First-principles data

Crystal; System; Theory; Remark; Stable charge state throughout the Si band gap [e]
Si dangling bond (backed by three O) with added O near the interface of SiO2 on Si(001); depth in a-SiO2 = 3.1 Å, relative to interface 1; r2SCAN meta-GGA; "one site in one model; shallow levels aren't counted; a lower structure may be missing; the defect moves or rebonds away from this site"; -1